Computed values

[DFT-PBEsol] MgScCu2 (space group Fm-3m), +2% biaxial strain in the (111) plane (remark: without LO-TO splitting): top optical phonon = 279 cm⁻¹